First-principles data

* interfacial Fe in the Cu(111)/Si$_{3}$N$_{4}$(0001) coincidence interface (beta polymorph of Si$_{3}$N$_{4}$), one solute atom per 0.50 nm², matched at 9:1 surface cells, rotated by 0°, Si3N4 strained by -0.3% and -0.3%: DFT (PBEsol) (remark: not checked against measurements; an idealized interface, with no sites tried inside the Si3N4) segregation energy at the most stable site, relative to a substitutional site in bulk Cu (negative = favorable segregation) -0.44 eV
* H-terminated Si(001)-(2×1) with rebonded SB steps, reaction SnH4(g) + H* → SnH3* + H2(g) (exchange with a surface group; the two bonds swap partners) at a surface Si atom that is rebonded to a step, 4.73 nm² cell: RPBE//r2SCAN+rVV10 (remark: not checked against measurements) adsorption energy before reaction (negative if bound) 0.14 eV, reaction energy ΔE, separated reactants → separated products -0.24 eV, reaction energy from separated reactants to adsorbed products, before desorption -0.24 eV, desorption energy of the gaseous product 0.00 eV
* β-phase Si$_{3}$N$_{4}$ (0001) surface functionalized with NH$_{2}$ at 6.0 groups/nm² and NH at 6.0 groups/nm², etch step (*N)2(*NH)GeF + HF(g) + H2O(g) → (*N)2GeF2···*NH2 + H2O(g) (HF adding across the Ge-N back bond (to *NH), with H2O as the proton's relay; Ge in place of the reacting Si atom), 1.50 nm² cell: r2SCAN+rVV10 (remark: this method missed its lab check on barriers) activation energy from the adsorbed state 1.01 eV, barrier height relative to the separated reactants -0.24 eV, reverse activation barrier with respect to the adsorbed final state 0.64 eV, effective activation energy E$_{a}$,eff (largest rise from any state to any subsequent state, desorption included) 1.07 eV
* cassiterite (SnO$_{2}$), Sn-site Cd: r2SCAN with HSE06 band edges (remark: the host's gap may be too narrow; the carriers probably lie mostly on the host's atoms) (0/−1) thermodynamic transition level above the valence band edge 1.32 eV, (0/−1) thermodynamic transition level below the conduction band edge 1.53 eV, (−1/−2) thermodynamic transition level above the valence band edge 1.79 eV, (−1/−2) thermodynamic transition level below the conduction band edge 1.06 eV
* cubic In$_{2}$O$_{3}$, complex formed by In-site Mg and an In vacancy, charge -1, spin 1/2, on the In site with 6 O at a mean 2.18 Å and the In site with 6 O at a mean 2.19 Å, about C1 symmetry, nucleus: In with 6 O at 2.09 to 2.49 Å, 3.33 Å from the atom with the most spin: DD-PBE0 on HSE06 geometries (remark: the isotropic part lacks core polarization) indium-115 isotropic HFC constant -31.3 MHz, b(¹¹⁵In) (A∥ = a + 2b) 1.09 MHz
* Si-terminated tetragonal MoSi$_{2}$(112) with one Mo atom 5.0 Å below the surface replaced by I: rev-vdW-DF2 (remark: metastable, as a structure with a displaced host atom lies lower) height of the iodine atom over the uppermost atoms of the pristine surface -4.41 Å, Δr(I) relative to the lattice site 0.63 Å, I–Si NN distance 2.66 Å, I–Mo NN distance 2.81 Å, QTAIM charge of I -0.31 e, largest atomic displacement in the host lattice 1.11 Å
* Cu$_{2}$O(100) slab with 5.6 bridge-bonded OH per nm² (native Cu oxide model), reaction Ru(cymene)(chd) → C16H21Ru* + H* (by C-H scission; Ru(cymene)(chd) = (1,3-cyclohexadiene)(p-cymene)ruthenium), 1.43 nm² cell, gas at 10 Pa: transition-state theory on rev-vdW-DF2//r2SCAN+rVV10 (remark: this method missed its lab check on sticking probabilities; a by-product's leaving isn't counted; a lower path may exist; crowded by its periodic images; the product can fall back, so it assumes a further step that takes 1 s; with estimated vibrations) log10 of the net rate per site in s⁻¹ at 150 °C, ignoring competing reactions -22.0, log10 of the net rate per site in s⁻¹ at 250 °C, ignoring competing reactions -20.9, log10 of the net rate per site in s⁻¹ at 350 °C, ignoring competing reactions -20.2, log10 of the net rate per site in s⁻¹ at 450 °C, ignoring competing reactions -19.7
* NH3 adsorbed on Si-terminated ZrSi2(021) (axes c < a < b): rev-vdW-DF2 (remark: this method missed its lab check) surface binding energy of the adsorbate, E$_{b}$ (negative if bound) -0.96 eV
* the reaction 15/2 Mo3Si(s) + Mo(N(CH3)2)4(g) → 3/2 Mo5Si3(s) + Si3N4(s) + 8 Mo2C(s) + 12 H2(g): r2SCAN+rVV10//rev-vdW-DF2 (remark: this method missed its lab check, putting depositions too far uphill) ΔE$_{el}$ for the reaction -4.56 eV, free energy change of the reaction at 200 °C, 1 bar of each gas -12.96 eV, free energy change of the reaction at 300 °C, 1 bar of each gas -14.15 eV, free energy change of the reaction at 400 °C, 1 bar of each gas -15.38 eV
* a free-standing (010) film of 6 cation layers cut from monoclinic (P21/c) HfO2, 1×2 cell, bare: r2SCAN+rVV10 (remark: not checked against measurements) surface stress f along the 5.09 Å cell axis (f > 0 for tension) 0.91 N/m, tension-positive surface stress at right angles to the cell's 5.09 Å side 5.23 N/m, magnitude of the shear component of the surface stress along the 5.09 Å axis 0.34 N/m
* wurtzite Al0.67Sc0.33N with Ga on 16.7% of the cation sites, (0001) film at +1% biaxial strain, one quasi-random Al24Sc16Ga8N48 cell: r2SCAN meta-GGA (remark: not checked against measurements) a-axis lattice constant 3.305 Å, cell length c 5.005 Å
* amorphous HfO$_{2}$/monolayer WSe$_{2}$ stack, O atom (bonded to 2 Hf at 1.98 to 2.00 Å with an angle of 103°; 0.0 Å from the defect's centre; 1.6 Å into the amorphous HfO2 from the interface) at an O dangling bond (backed by two Hf) (charge -1; 1.6 Å into the amorphous HfO2 from the interface) in a stack: HSE06 ΔSCF on HSE06+D3(BJ) geometries (remark: atoms' shifts narrowly missed their lab check; one small model of the interface) O 1s chemical shift relative to the same atom in the absence of the defect -2.84 eV
* substrate-free Hf$_{0.5}$Zr$_{0.5}$O$_{2}$ film with a thickness of 12 cation layers, cut parallel to the (101) plane of the polar Pca21 crystal, polar axis c, Hf and Zr in alternate planes, bare: LDA on r2SCAN+rVV10 geometries (remark: not checked against measurements) relative energy of the parent bulk polymorph, referenced to bulk monoclinic P21/c 43.3 meV per cation
* Si$_{2}$N$_{2}$O (amorphous), reaction Si-N + HF → Si-F + H-N of one molecule with one Si-N bond, at one 1.63 Å bond picked for a low transition state, with the attacked Si bonded to 3 N and 1 O, and the leaving N to 2 Si at an angle of 126° to the bond: r2SCAN+rVV10 (remark: a learned potential made the glass; the molecule splits at another bond first; the attacked bond doesn't fully break) zero-point vibrational energy correction to the reaction energy (isolated molecule and bare glass as reactants) 0.12 eV
* the aqueous cleavage of the Si-O bond of Si(CH3)-O at a corner of the cage Si4O6, whose other corners bear H (a cluster model of a low-k organosilicate) by acid hydrolysis with H3O⁺, 3 further explicit waters, etchant at 1 mol/L, direct path with no adduct: r2SCAN-D4/SMD//B3LYP-D4 (remark: this method missed its lab check; probably too high, as the hydronium must stay beside the bond) G(reactant complex) − G(separated reactants) at 25 °C 32.4 kJ mol⁻¹, activation free energy with respect to the isolated reactants at 25 °C (Si–O scission with new Si–O bond formation and 2 H transfers) 73.9 kJ mol⁻¹, free energy of the product complex with respect to the isolated reactants at 25 °C -27.6 kJ mol⁻¹
* gaseous PCl2(OSiMe3), name: dichloro(trimethylsiloxy)phosphine: ωB97X-D3(BJ) zero point energy (ZPE) 3.287 eV
* amorphous InGaZnO4 (cooled at 3 K/ps), In atom (bonded to 5 O at 2.05 to 2.30 Å), defect-free, quenched sample 8: r2SCAN meta-GGA (remark: such values missed their lab check, which had only other elements; a learned potential made the glass; the sign means little, as η is near 1) ¹¹⁵In quadrupolar coupling constant C_Q 302 MHz, quadrupole asymmetry parameter η 0.99
* 4H-SiC (P6$_{3}$mc), complex formed by Si-site Ti and a C vacancy, 4H polytype, charge +1, spin 1/2, on the hexagonal site of C and the quasi-cubic site of Si, about Cs symmetry, nucleus: Si with 4 C at 1.88 to 1.93 Å, 4.79 Å from the atom with the most spin: PBEsol on HSE06 geometries (remark: the isotropic part lacks core polarization) A$_{iso}$(²⁹Si) -19.8 MHz, b(²⁹Si) (A∥ = a + 2b) -2.85 MHz
* ordered In$_{0.125}$Al$_{0.875}$N (Cm), In-site Zn, an ordered alloy: r2SCAN with HSE06 band edges (remark: a further charge may be stable; this method missed its lab check) highest stable defect charge state 0.00 e, lowest charge state that is stable -1 e
* single interstitial Zn atom in a-MgAl$_{2}$O$_{4}$, charge +1, mean over cells' lowest sites: r2SCAN meta-GGA (remark: a learned potential made the glass) atoms-in-molecules (AIM) charge on Zn 0.73 e, total spin magnetic moment 1 μ_B
* gaseous P(NH2)3, name: triaminophosphine: r2SCAN-D4//ωB97X-D3(BJ) (remark: not checked against measurements) vertical ionisation energy (VIE) 8.12 eV, adiabatic IE 7.22 eV
* reaction Ta(N(CH3)2)2(NH3)* → Ta(N(CH3)2)(NH3)* + N(CH3)2* on N-terminated ε-TaN(10-11): RPBE//rev-vdW-DF2 (remark: close to its periodic image, so may depend on the cell's size) activation barrier relative to the adsorbed reactant 0.59 eV
* Ta impurity at the Σ5 (310)[001] symmetric tilt grain boundary in face-centered cubic Cu, one solute atom per 0.81 nm²: RPBE (remark: only its sign in r2SCAN was checked against measurements) Rice-Wang change in work of separation per solute atom, solute left in its as-cleaved position (negative if embrittling) 1.76 eV
* free pair of neutral chlorine and rubidium atoms, lowest electronic state found, relative to the separate atoms: scalar-relativistic ωB97M-V (remark: not checked against measurements) interatomic potential at 1.1 Å 87.03 eV, interatomic potential at 1.2 Å 58.33 eV, interatomic potential at 1.3 Å 40.10 eV, interatomic potential at 1.4 Å 28.70 eV, interatomic potential at 1.5 Å 20.34 eV, interatomic potential at 1.6 Å 13.62 eV
* lone chromium atom on a free-standing one-layer 1H-MoS$_{2}$ membrane with one vacant S column (two S atoms missing): RPBE on r2SCAN+rVV10 geometries (remark: the same calculation in r2SCAN+rVV10 missed its lab check) binding strength at the deepest site, measured from the isolated atom (positive if bound) 2.08 eV, energy relative to an adatom on the pristine sheet at its deepest site -1.25 eV
* Ni(111) with adsorbed CO$_{2}$ and no other surface species or termination layer, coverage 1.20 per nm², intact: r2SCAN+rVV10 (remark: this method missed its lab check) adsorption energy, negative when adsorption is favourable -0.26 eV
* Ta-decorated Σ11 (113)[1$\bar{1}$0] STGB of FCC Ir, substituting for Ir, 8.16 solute atoms per nm²: r2SCAN meta-GGA minimum Ta-Ta internuclear distance 2.72 Å, d$_{min}$(Ta-Ir) 2.77 Å, q$_{Bader}$(Ta solute) 1.44 e, solute-induced expansion normal to the boundary (relative to the clean boundary) 0.16 Å
* interstitial H in amorphous In-Zn-O with an In/Zn atomic ratio of 1/5: HISS (remark: a learned potential made the glass; the activation energy is too high, to judge by measurements) standard deviation over samples of the long-range migration barrier from the deepest site, charge +1 0.14 eV
* SiMe3(OMe) adsorbed on α-cristobalite SiO2(101) with 2.4 OSiMe3 and 2.4 OH per nm², coverage 0.61 per nm², intact: r2SCAN+rVV10 (remark: not checked against measurements; distant slab atoms move, so it may depend on the cell's size; one of several forms of this termination) adsorption energy, negative when adsorption is favourable -0.61 eV
* a-ZrO$_{2}$/a-SiO$_{2}$ interface with a nearby oxygen vacancy, 5.6 Å into the amorphous ZrO2 from interface 1, at a site bonded to 3 Zr: HSE06 hybrid DFT (remark: one site in one model) total spin moment in charge state 0 0.00 μ_B, smallest Zr-Zr interatomic distance across the vacant site (charge state 0) 2.99 Å
* interstitial F at the metastable form of the coincidence interface of Al3Sc(111) with N-terminated wurtzite AlN(000-1), one solute atom per 1.16 nm², matched at 4:13 surface cells, rotated by 13.9°, AlN strained by 3.2% and 3.2%: r2SCAN meta-GGA (remark: not checked against measurements; an idealized interface, with no sites tried inside the AlN; the clean interface may be only metastable; the conductor would break within itself first; the fracture surfaces are metastable; includes a transfer of charge that parted faces wouldn't have) ΔE$_{FS}$ of an interstitial solute, bulk Al$_{3}$Sc site to AlN fracture surface (negative if bound) -0.36 eV
* initially bare anatase TiO2(101), after adsorbing 1.7 HF per nm², 1.16 nm² cell: r2SCAN+rVV10 average Bader charge on added H atoms coordinated to 1 O 0.63 e, r(H-O), average bond length for added H atoms bonded to 1 O 0.963 Å